zeta′-Au₅Sn, -4.5% biaxial strain in the (11-20) plane
functional: OFR2
density of states within about 0.2 eV of the Fermi energy: 0.301 states/eV per atom

Ge₂SeTe, ultrathin sheet, +3% uniaxial strain along a shortest lattice vector
functional: DFT-LDA
CBM effective mass: 0.09 m₀

C₁₆H₂₄B₂P₂ in P1̄, at 0.5 GPa
functional: DFT-LDA
theoretical minimum direct band gap: 3.878 eV

Au₃Sb₂ in Ibam
functional: DFT (PBEsol)
mean atomic volume: 22 A^3/atom